DFT results

At the HSE06 level, MgHgSn2As3P (P1) shows a theoretical bandgap energy of 0.63 eV.